Computed values

When Sc3Zr2In3 [P63/mcm] is calculated with DFT (r2SCAN), the calculated energy gap is 0.00 eV.

When the LaZnPO(101) surface [P4/nmm] is calculated with r2SCAN+rVV10, the specific surface energy is 1.08 J/m2.

When Y2GeSe [R-3m] is calculated with r2SCAN with the coupling to phonons, the Sommerfeld coefficient γ (r2SCAN, SOC-corrected where applicable) is 1.30 mJ/(mol K²).

When TmGaO3 [P6_3cm] (temperature: 300, grain: 20, mass of: Tm, mass: 88.9) is calculated with Boltzmann equation in r2SCAN, with Tm's mass set to 88.9, the mean phonon thermal conductivity κph for 20 nm grains at room temperature from the Boltzmann transport equation with r2SCAN force constants and an altered mass for one atomic species is 4.07 W/m-K.

We ran an optimally tuned hybrid with spin-orbit coupling on weberite-type Y3TaO7 [C222_1] and found that its calculated energy gap is 5.95 eV.

When Ca2Sn3O8 [C2/m] is calculated with DFT (r2SCAN), the ε∞ (r2SCAN) is 3.44.

We ran r2SCAN+rVV10 on Ca3MgSe4 [Pm-3m] and found that its crystal density is 3.89 g/cm³, its energy above the lowest-energy combination of other phases is 45 meV/atom and its energy of cohesion is 4.48 eV/atom.

When Al6C3N2 [R-3m] is calculated with Boltzmann equation in the hybrid HSE06, the proportion of lattice thermal conductivity due to interband phonon tunnelling at room temperature (Boltzmann transport, HSE06) is 1.12 %, the max/min LTC anisotropy at room temperature (DFT-HSE06 + BTE) is 1.57, the phonon thermal conductivity κph in the direction where it is lowest, from the Boltzmann equation with HSE06 at room temperature is 29.69 W/m-K, the mode-averaged relative phonon linewidth ⟨Γ/ω⟩ (HSE06 + BTE, 300 K) is 0.75 %, the orientationally averaged κph at room temperature from the BTE with HSE06 force constants is 40.89 W/m-K and the HSE06 mean lattice thermal conductivity κ_lat at room temperature including boundary scattering in 20 nm grains is 12.5 W/m-K.